Calculated properties

crystal; symmetry; functional; result
triclinic AlVO3; P1; r2SCAN+U; "shear modulus 90.6 GPa; Young's modulus 230 GPa; Poisson ratio 0.27; density 4.07 g/cm³; hydrostatic bulk modulus 167 GPa; universal anisotropy index 0.19"
cubic CrRhAl2; Fm-3m; DFT (r2SCAN); "absorption of a small sphere in water (400 to 700 nm) 15 μm²/μm³; absorption of a small sphere in water (700 to 1350 nm) 7.7 μm²/μm³"
tetragonal LaScAl2; P4/mmm; DFT (r2SCAN); "interband ε2 (0.5 eV) 8.8; interband ε2 (0.75 eV) 27; interband ε2 (1 eV) 36; interband ε2 (1.25 eV) 36; interband ε2 (1.5 eV) 37; interband ε2 (2 eV) 26"
tetragonal K2TlGaO4; I-4; DFT (r2SCAN); "electrons per atom (filled shells, Ga 4s) 0.5; band centre from the valence band top (filled shells, Ga 4s) -4.63 eV; electrons per atom (filled shells, Ga 4p) 0.8; band centre from the valence band top (filled shells, Ga 4p) -2.45 eV; electrons per atom (filled shells, O 2p) 5.0; band centre from the valence band top (filled shells, O 2p) -1.44 eV"